| Formula | Case | Method | Remark | A_iso(¹⁷⁷Hf) [MHz] | ¹⁷⁷Hf anisotropic hyperfine parameter b (A∥ = a + 2b) [MHz] |
|---|---|---|---|---|---|
| monoclinic hafnium oxide | Mn_Hf defect, charge 0, spin 3/2, about C1 symmetry, nucleus: Hf with 7 O at 2.04 to 2.22 Å, 3.1 Å from the atom with the most spin | DD-PBE0 on HSE06 geometries | hardly checked against measurements for such a metal; the isotropic part lacks core polarization | 8.44 | 0.53 |